crystal  space group  system  functional  remark  result
MnPt2Al  P4/mmm  (110) surface, 4.0 Å film  DFT (PBEsol)  not the ground state  surface energy 1.90 J m⁻²
In₂PSb  P-3m1  (10-10) surface, 6.9-Å-thick slab  r2SCAN meta-GGA  -  mean nearest-neighbour (NN) spacing 2.655 Å; film thickness (nucleus to nucleus) 7.212 Å; separation of the closest pair of atoms 2.482 Å